- hexagonal Au10In3 (space group #176): r2SCAN meta-GGA bulk modulus 132 GPa